First-principles data

Q: What does HSE06-D3(BJ)//r²SCAN+rVV10 give for the etch step (*Ge)2(*GeI)GeI + HF(g) → (*Ge)2GeIF + *GeHI (HF breaking the Ge-Ge dimer bond) on Ge(100)-(2×1), with one I on each dimer atom (1.28 nm² cell) (remark: r2SCAN+rVV10 missed its lab check on barriers; a lower path may exist)?
A: The E(TS) − E(adsorbed state) is 2.38 eV, the energy of the transition state relative to the isolated reactants is 2.16 eV and the backward reaction barrier is 1.22 eV.

Task: estimate the RPBE//r²SCAN+rVV10 result for the etch step (*O)3Si(OH) + HF(g) + NH3(g) → (*O)2SiF(OH) + *OH + NH3(g) (HF breaking the Si-O back bond, with NH3 as the proton's relay) on α-quartz SiO₂(101̄0) at 7.6 vicinal silanol groups/nm² (1.31 nm² supercell) (remark: r2SCAN+rVV10 missed its lab check on barriers; a higher saddle may lie on the way; a proton is already shared or passed in the adsorbed state).
Answer: E_act (adsorbed reactants → TS) 2.28 eV